monoclinic Ge3SSeTe(010) slab (space group Cm), 8.0 Å film / PBE (remark: doubtful) / minimum interatomic distance 2.365 angstrom
orthorhombic InGaAlSb3 (indium gallium aluminum antimonide) (space group Imm2), (100) facet, 8.9 Å film / HSE06@PBE / calculated band gap Eg 1.17 eV
orthorhombic intermetallic PtNiAl2(100) slab (space group Pmn21), 4.1 Å film / PET-OMAD-S (machine-learned potential) / surface energy 1.72 J/m2
orthorhombic intermetallic PtAgCuZn(110) slab (space group Pmm2), 11.2 Å film / r2SCAN+D3(BJ)-ATM+SOC / DOS within ~0.2 eV of EF 0.373 states/eV per atom